Simulation summary

r2SCAN meta-GGA predicts that NiCoMnSi [#216] has a dip position in the reflection spectrum of 430 nm and a reflectance at the dip of 32 %.
r2SCAN meta-GGA predicts that Mn4ZnS8 [#216] has a dip position in the reflection spectrum of 650 nm and a reflectance at the dip of 32 %.
r2SCAN meta-GGA predicts that In2YCa [#225] has a dip position in the reflection spectrum of 720 nm and a reflectance at the dip of 49 %.
r2SCAN+rVV10 predicts that InPdSrBa [#160] has a dip position in the reflection spectrum of 420 nm and a reflectance at the dip of 33 %.